Calculated properties

Crystal	Space group	Case	Method	Remark	Surface energy [J/m2]
orthorhombic BaF6Mg2(201) surface	Pnma	-	r2SCAN	-	0.6
triclinic Al11Mn4(10-1) surface	P-1	-	r2SCAN	-	1.4
La3MnFeS7	P63	(0001) surface	r2SCAN	may be polar	0.8
rhombohedral Al3AuHf2(10-14) surface	R-3m	-	r2SCAN+rVV10	-	2.1
hexagonal Cu5Si(0001) surface	P-62m	-	r2SCAN	-	1.4
PdSbAs	P213	(100) surface	r2SCAN	-	0.7
rhombohedral AlFe5Mn2(10-17) surface	R-3m	-	r2SCAN	-	2.0
rhombohedral Cu3S3Tb(11-26) surface	R-3	-	r2SCAN	-	0.5
hexagonal InPt2Y(10-11) surface	P63/mmc	-	r2SCAN	-	1.4
α-N3Rb(100) surface	-	-	r2SCAN	-	0.2
orthorhombic BeLa2O4(110) surface	Pnma	-	r2SCAN	-	0.8
monoclinic CN4O2Rb(11-2) surface	C2/c	-	r2SCAN	-	0.1